gaseous HfCpH⁻, doublet, anion of: (cyclopentadienyl)hydridohafnium
functional: ωB97X-D3(BJ)
q$_{Hirshfeld}$(Hf): -0.14 e
Cp ligand charge (Hirshfeld): -0.58 e
Hirshfeld charge on the terminal H atom bonded to the central Hf: -0.28 e
Hirshfeld atomic spin population of hafnium: 0.79
Hirshfeld spin population on the Cp ligand: 0.21
Hirshfeld spin population ρ$_{spin}$ of the single-atom H substituent on the central Hf: 0.00